Task: estimate the r2SCAN result for PdPtGe₂ (P2₁/m, No. 11).
Answer: magnetic moment 0.00 μB/atom

Q: What does r2SCAN+U give for alpha-MnMoO4 (C2/m)?
A: The magnetic moment is 0.00 μB/atom.

Q: What does r2SCAN give for CuP₁₅ (P2₁/m, No. 11)?
A: The magnetic moment is 0.00 μB/atom.

Task: estimate the HSE06+D3 result for LaCu₃Se₃ (Pnma, No. 62).
Answer: magnetic moment 0.00 μB/atom

Q: What does r2SCAN give for Bi₂Ni₂O₇ (Fd-3m, No. 227)?
A: The magnetic moment is 0.00 μB/atom.

Task: estimate the r2SCAN+rVV10 result for BaBi2Te2O12 (P-3).
Answer: magnetic moment 0.00 μB/atom

Task: estimate the r2SCAN+D4 result for Ta₂CN₂H₂ (R-3m, No. 166).
Answer: magnetic moment 0.00 μB/atom

Task: estimate the r2SCAN result for IrV3O9 (P-31c).
Answer: magnetic moment 0.00 μB/atom